Q: What does r²SCAN give for an O atom (bonded to 1 Ga and 2 Zn; 2.81 Å from the defect) at an O vacancy holding one H (charge -1; as H on metal; the missing O was bonded to 2 Ga and 2 Zn; nearest metals Zn at 2.0 Å, Ga at 2.0 Å, Zn at 2.0 Å, Ga at 2.4 Å and Zn at 3.3 Å) in amorphous InGaZnO4 (remark: not checked against measurements; a learned potential made the glass; metals trap two of the electrons, and in HSE06 such forms are almost never as stable as charge +1; without the cell's charged background, about 0.2 eV higher per unit of positive charge; with the core hole its sign may differ)?
A: The initial-state contribution to the O 1s binding energy shift from the average over O atoms in the defect-free film is -0.10 eV and the initial-state O 1s core-level shift (CLS) from the same atom's binding energy in the pristine structure is -0.24 eV.

Task: estimate the r²SCAN result for an O atom (bonded to 3 Ga; 2.93 Å from the defect) at an O vacancy (charge +2; the missing O was bonded to 3 Ga; nearest metals Ga at 2.3 Å, Ga at 2.3 Å, Ga at 2.6 Å, Ga at 2.8 Å and Ga at 3.5 Å) in amorphous Ga-Zn mixed oxide with a molar Ga-to-Zn ratio of 5:1 (remark: not checked against measurements; a learned potential made the glass; without the cell's charged background, about 0.2 eV higher per unit of positive charge; with the core hole its sign may differ).
Answer: initial-state contribution to the O 1s binding energy shift from the average over O atoms in the defect-free film -0.20 eV and initial-state O 1s core-level shift (CLS) from the same atom's binding energy in the pristine structure -0.17 eV

Task: estimate the r²SCAN result for an O atom (bonded to 3 In and 1 Zn; 3.89 Å from the defect) at interstitial H (charge -1; as a hydroxyl; nearest metals Ga at 2.4 Å, Zn at 2.5 Å, In at 2.6 Å, Zn at 2.7 Å and Ga at 3.1 Å) in In-Ga-Zn oxide (amorphous, 2:1:1 metal atomic ratio) (remark: not checked against measurements; a learned potential made the glass; metals trap two of the electrons, and in HSE06 such forms are almost never as stable as charge +1; includes a lasting rearrangement of the glass; without the cell's charged background, about 0.2 eV higher per unit of positive charge; with the core hole its sign may differ).
Answer: initial-state contribution to the O 1s binding energy shift from the average over O atoms in the defect-free film -0.17 eV and initial-state O 1s core-level shift (CLS) from the same atom's binding energy in the pristine structure -0.11 eV